Simulation summary

We ran r2SCAN+rVV10 with HSE06 band edges on the monoclinic LaNbO4(22-1)/rhombohedral NaLuS2(0001) interface and found that its valence band step from the substrate to the film is -3.19 eV and its conduction band step from the substrate to the film is -1.18 eV. When the cubic InAs(100)/cubic SrS(100) interface is calculated with r2SCAN+rVV10 with HSE06 band edges, the valence band step from the substrate to the film is 1.81 eV and the conduction band step from the substrate to the film is -1.31 eV.